We ran DFT (r2SCAN) on a neutral Li-site vacancy (site 2 of 2) in Li2TlAlSe4 (space group I-4, no. 82) (32-atom simulation cell, with respect to the elemental phases) and found that its defect formation energy is 3.6 eV.
When a neutral Cu-on-In antisite in Au7CuIn2Sb2 (space group C2/m, no. 12) (24-atom simulation cell, with respect to the elemental phases) is calculated with hybrid DFT (HSE06) (remark: doubtful: it includes the strain energy of another functional's geometry), the defect formation energy is 1.2 eV.
We ran PET-MAD-S 1.6 (machine-learned potential) on a neutral Cl-on-At antisite in Cs2PbCl2At2 (space group I4/mmm, no. 139) (35-atom simulation cell, with respect to the elemental phases) and found that its defect formation energy is -0.9 eV.
We ran SevenNet-0+D3(BJ) (machine-learned potential) on a neutral O-site vacancy (next to 1 Ti and 1 Zr) in Pb3Zr2TiO9 (space group P3m1, no. 156) (30-atom simulation cell, with respect to the elemental phases) and found that its defect formation energy is 4.8 eV.
When a neutral Mo-site vacancy in Zr2MoSi2 (space group P4/mbm, no. 127) (30-atom simulation cell, with respect to the elemental phases) is calculated with DFT (r2SCAN), the defect formation energy is 2.4 eV.
When a neutral N-site vacancy (next to 4 Ta) in Ta3NbC2N2 (space group P3m1, no. 156) (32-atom simulation cell, with respect to the elemental phases) is calculated with AM05 (remark: doubtful: it includes the strain energy of another functional's geometry), the defect formation energy is 2.7 eV.
When a neutral He interstitial defect in ZnInF5 (space group C2/c, no. 15) (28-atom simulation cell, with respect to the elemental phases) is calculated with r²SCAN+D3(BJ)-ATM (remark: doubtful: it includes the strain energy of another functional's geometry), the defect formation energy is 0.3 eV.
When a neutral Te-site vacancy (site 2 of 10) in Ta4WTe10 (space group Cm, no. 8) (45-atom simulation cell, with respect to the elemental phases) is calculated with rVV10, the defect formation energy is 1.4 eV.